When the Σ13 (320)[001] symmetric tilt grain boundary in bcc Fe is calculated with r2SCAN (remark: r2SCAN probably overstates its magnetism; may depend on the cell's size), the shortest distance between two iron atoms is 2.37 Å.